DFT results

crystal, symmetry, system, functional, remark, result
Ti, P63/mmc, "Al migration by the vacancy mechanism, on Ti's site, paired with a vacancy of Ti", r²SCAN, this method missed its lab check on differences between solutes, activation energy of diffusion with equilibrium vacancies 3.28 eV; activation energy of diffusion at a fixed vacancy concentration 0.94 eV
anatase modification of TiO2, -, "C2/c film, (112) orientation, biaxial strain of +3%, a ≤ b along the ideal anatase axes", PBEsol, not checked against measurements, lattice constant a 3.784 Å; lattice constant b 3.784 Å; lattice constant c 9.732 Å; volume per formula unit 34.75 Å³; largest deviation of a cell angle from 90° 3.0 degrees
bare monoclinic ZrO2(-111), -, "C atom (bonded to 3 H and O) of intact adsorbed MeOH, coverage 0.75 per nm²", HSE06 ΔSCF on r2SCAN+rVV10 geometries, "its lab check passed, but had no case like this", "core-level C 1s binding energy (from the vacuum level of the adsorbate-free surface, calibrated to one measured line) 291.76 eV"
single gas-phase pair of neutral K and Kr atoms, -, "most stable electronic state found, E = 0 for the dissociated atoms", scalar-relativistic r2SCAN, not checked against measurements, interaction energy (1.2 Å apart) 68.80 eV; interaction energy (1.3 Å apart) 50.15 eV; interaction energy (1.4 Å apart) 37.02 eV; interaction energy (1.5 Å apart) 27.21 eV; interaction energy (1.6 Å apart) 20.00 eV; interaction energy (1.8 Å apart) 10.70 eV
single Cu adatom on the Co(0001) surface whose outermost layer is one-quarter Pt, -, -, transition-state theory on r2SCAN+rVV10 with RPBE's prefactor, not checked against measurements; the added element's arrangement is assumed, rate per path of hopping in the easiest direction (25 °C) 4.9e+08 s⁻¹; rate per path of hopping in the easiest direction (100 °C) 2.4e+09 s⁻¹; rate per path of hopping in the easiest direction (250 °C) 1.5e+10 s⁻¹; rate per path of hopping in the easiest direction (400 °C) 4e+10 s⁻¹
"aqueous conversion of [Ti(C2H3O3)(OH)3(H2O)] (distorted octahedral, singlet, ligand bound by 1 alcohol OH and 1 carboxyl O, protonated at coordinated alcohol O) to [Ti(C2H2O3)(OH)2(H2O)2] (octahedral, singlet, ligand bound by 1 alcohol O and 1 carboxyl O)", -, "balanced by liquid water; ligand, in any protonation state: glycolate", LC-ωPBE-D3(BJ)/SMD//B3LYP-D4 with no outer waters, not checked against measurements, standard Gibbs energy change at 25 °C -4.8 kJ/mol
gaseous CoCp(N2)⁺, -, cation of: (cyclopentadienyl)(dinitrogen)cobalt, ωB97M-V//ωB97X-D3(BJ), -, ground-state spin multiplicity 4
InGaZnO4 (indium gallium zinc oxide), P2/m, "interstitial Co (Co(i)) diffusion, with its cations ordered, path: the lowest for long-range travel along one line, charge +2", HSE06, a rival form or path lies close; the supercell may bias an open shell's anisotropy; not checked against measurements, slope of the migration barrier with tensile biaxial strain in the (001) plane -79 meV/%; slope of the migration barrier with tensile strain under uniaxial stress along [100] -50 meV/%
N2(ads) on F-precovered Ir(211) with an F areal density of 11.0 × 10^14 cm⁻², -, in-plane cell area 1.09 nm², rev-vdW-DF2, "this method missed its lab check on clean surfaces; the layer rearranges into a higher form than its reference, and a lower one may exist", adsorption energy (negative if bound) -0.15 eV; change in adsorption energy from the clean surface (positive if weaker) 0.84 eV
Au, Fm-3m, W on Au's site, r2SCAN + defect scattering theory, it's magnetic in only some functionals, residual resistivity in the dilute limit 14.6 μΩ cm per at.%
amorphous SiO2 surface with an OH density of 4.1 nm⁻², -, "reaction O-[C5H13O2Si]* + HfCl4 → O-HfCl3* + [C5H13O2Si]Cl at a full inhibitor layer of trimethoxy(propyl)silane (bound by Si(nPr)(OMe)3 + H* → SiC5H13O2* + CH4O; 2.8 per nm²), less one molecule per cell,, 1.45 nm² supercell, gas pressure 10 Pa", transition-state theory on rev-vdW-DF2//r2SCAN+rVV10, not checked against measurements; an unconfirmed saddle; one patch of a glass that a learned potential made; the separated products may be too high; the slab has a lower form; with estimated vibrations, "log10 of the net rate per site in s⁻¹, ignoring competing reactions (150 °C) -13.2; log10 of the net rate per site in s⁻¹, ignoring competing reactions (250 °C) -10.8; log10 of the net rate per site in s⁻¹, ignoring competing reactions (350 °C) -9.1"
gas-phase reaction GeCl3(O2CH) → GeHCl3 + CO2, -, -, ωB97M(2)//PBE0-D3(BJ), not checked against measurements, activation enthalpy at 298 K (one step) 208.5 kJ/mol
free-standing (01-11) film of 6 cation layers cut from hexagonal (P-3m1) La2O3, -, "2×1 slab supercell, top and bottom each binding 3 H2O per 55 Å² cell, (hkl) in the 3.9 × 3.9 × 6.1 Å setting", r2SCAN+rVV10, not checked against measurements, "change from the bulk in the spacing between cation layers 1 and 2 (counted from the surface, mean of both faces) 1.5 %; change from the bulk in the spacing between cation layers 2 and 3 (counted from the surface, mean of both faces) 1.7 %; change from the bulk in the spacing between cation layers 3 and 4 (counted from the surface, mean of both faces) -0.5 %"
cyclo[C(C(CH)(CH3))CHCHC(CH3)CHCH] adsorbed on Ru(0001), -, -, rev-vdW-DF2, this method missed its lab check, formation energy (against CH4(g) and H2(g)) 6.37 eV
reaction Cu(vtms)* → Cu* + vtms* on Al-terminated θ-CuAl2(001), -, "vtms: vinyltrimethylsilane, SiC5H12", harmonic transition-state theory on optB88-vdW//rev-vdW-DF2, the same calculation in rev-vdW-DF2 missed its lab check on barriers; the surface itself rearranges; the saddle has no imaginary mode on a rigid slab, "log10 of the backward rate constant in s⁻¹ (300 °C, per site at unit coverages) 8.2"
WSi2 (tungsten silicide), I4/mmm, "vacancy-mediated migration of In, replacing silicon, with a silicon-site vacancy as its partner", PBEsol on r2SCAN geometries, not checked against measurements; activation energies built on it missed their lab check, migration barrier (within the (001) plane) 0.88 eV; upper bound on the migration barrier (in all three dimensions) 1.68 eV; top of the highest hop in which the guest moves (above the lowest guest-vacancy pair) 0.51 eV